Co1 K1 O2 (space group P4/nmm), (001) biaxial strain, ε = -1%
functional: AK13
remark: not the ground state
net magnetic moment μ: 1.00 μB per atom

Fe2Sb2O7 (space group C2/m)
functional: GGA-PBEsol
remark: not the ground state
net magnetic moment μ: 0.75 μB per atom